With transition-state theory on RPBE with r2SCAN+rVV10's prefactor, we obtain for an isolated Ag adatom on Cu(100) under 1.5% biaxial tensile strain (remark: not checked against measurements; the prefactor is assumed, and may be tenfold off) a rate per path of exchange with a surface atom (25 °C) of 0.039 s⁻¹, a rate per path of exchange with a surface atom (100 °C) of 23 s⁻¹, a rate per path of exchange with a surface atom (250 °C) of 33000 s⁻¹ and a rate per path of exchange with a surface atom (400 °C) of 1.9e+06 s⁻¹.
With transition-state theory on r2SCAN+rVV10 with RPBE's prefactor, we obtain for a single Mo adatom on Co(0001) with Pd in a quarter of its top layer (remark: not checked against measurements; functionals disagree on its spin; the added element's arrangement is assumed; the prefactor is assumed, and may be tenfold off) a rate per path of exchange with a surface atom (25 °C) of 7.5e-09 s⁻¹, a rate per path of exchange with a surface atom (100 °C) of 0.00013 s⁻¹, a rate per path of exchange with a surface atom (250 °C) of 8.4 s⁻¹ and a rate per path of exchange with a surface atom (400 °C) of 4000 s⁻¹.
Calculations on a lone W adatom on W(110) capped with one pseudomorphic Au monolayer with transition-state theory on PBEsol with r2SCAN+rVV10's prefactor (remark: not checked against measurements; the adatom is metastable, as it's lower once it enters or rearranges the surface; functionals disagree on its spin; the added element's arrangement is assumed; the prefactor is assumed, and may be tenfold off) yield a rate per path of exchange with a surface atom (25 °C) of 4.2e+07 s⁻¹, a rate per path of exchange with a surface atom (100 °C) of 3.7e+08 s⁻¹, a rate per path of exchange with a surface atom (250 °C) of 4.5e+09 s⁻¹ and a rate per path of exchange with a surface atom (400 °C) of 1.8e+10 s⁻¹.
With transition-state theory on r2SCAN+rVV10 with PBEsol's prefactor, we obtain for a single Ru adatom on the Mo_0.75Cr_0.25 top layer of Mo(110) (remark: not checked against measurements; the added element's arrangement is assumed; the prefactor is assumed, and may be tenfold off) a rate per path of exchange with a surface atom (25 °C) of 2.3e-24 s⁻¹, a rate per path of exchange with a surface atom (100 °C) of 3.8e-17 s⁻¹, a rate per path of exchange with a surface atom (250 °C) of 6.6e-09 s⁻¹ and a rate per path of exchange with a surface atom (400 °C) of 0.00024 s⁻¹.
With transition-state theory on r2SCAN+rVV10, we obtain for a single Co adatom on the Ta_0.75Sn_0.25 top layer of Ta(110) (remark: not checked against measurements; functionals disagree on its spin; the added element's arrangement is assumed; the prefactor is assumed, and may be tenfold off) a rate per path of exchange with a surface atom (25 °C) of 0.25 s⁻¹, a rate per path of exchange with a surface atom (100 °C) of 110 s⁻¹, a rate per path of exchange with a surface atom (250 °C) of 110000 s⁻¹ and a rate per path of exchange with a surface atom (400 °C) of 4.8e+06 s⁻¹.